Calculated properties

## tetragonal PbHg4Se4Te (I-4m2), same cell size and shape as CdHg4Se4Te
DFT-HSE06 results
calculated E_gap: 0.6 eV

## rhombohedral GeSi6C (R3m), +2.4% [1-100] uniaxial strain
PET-OMat-S (machine-learned potential) results
softest optical mode frequency at q = 0 (negative if unstable): 85.57 cm^-1

## monoclinic Be2Si2Bi3Sb (C2)
DFT-r2SCAN results
harmonic mean of the directional hole effective masses: 0.146 m₀
ω_max(Γ) of the simulation cell: 480.2 cm^-1
excess enthalpy over a mechanical mixture of I-42d BeSiSb2 and I-42d BeSiBi2: 0.920 meV atom⁻¹

## tetragonal Ti2SiC (P4/mmm), -0.5% [100] uniaxial strain
TPSS results
average DOS within approximately ±0.2 eV of the Fermi level: 0.194 states/eV per atom
⟨vF⟩: 3.572 10⁵ m/s

## orthorhombic intermetallic BaMgAg2Au (Imm2)
optB88-vdW results
average DOS within approximately ±0.2 eV of the Fermi level: 0.438 states/eV per atom

## tetragonal Rb2HfCl4Br2 (I4/mmm)
r2SCAN-L results
average volume per atom: 30 A^3/atom

## cubic intermetallic Nb3Ru (Fm-3m)
DFT-PBEsol results
remark: without LO-TO splitting
maximum zone-center phonon frequency (no LO-TO splitting): 235 cm^-1

## GaAl3B2As6 (P3m1)
DFT-r2SCAN results
effective mass of electrons: 0.24 m₀